1. Si0.5Ge0.5(100)-(2×1), with one H on each dimer atom versus methylated amorphous SiO2 (a model of SiOCH), with 2.8 Si-CH3 and 1.4 OH per nm², initial uptake of bis(ethylcyclopentadienyl)ruthenium with no inhibitor, precursor partial pressure 10 Pa: transition-state theory on optB88-vdW//r2SCAN+rVV10 (no better than guessing on published processes) (remark: r2SCAN+rVV10 missed its lab check on sticking probabilities; first steps on ideal surfaces, not a film's selectivity; one patch of a glass that a learned potential made; the limits are for a further step that takes 1 s or no time; the slab may have a lower form; this approach missed its lab check on selectivity; uptake on SiOCH may be too high) common logarithm of the uptake rate on H-terminated SiGe normalized to that on SiOCH (lower limit, 150 °C) -3.3, log10 uptake rate ratio (H-terminated SiGe over SiOCH, 150 °C, upper bound) 0.4